Calculated properties

Within LDA, Cd2 Ge1 P1 Sb3 Sn1 (space group #1) (remark: doubtful: it includes the strain energy of another functional's geometry) is found to have an E_mix (ref. Cd2Sn2PSb3 and Cd2Ge2PSb3, both C2) of 2.968 meV atom⁻¹.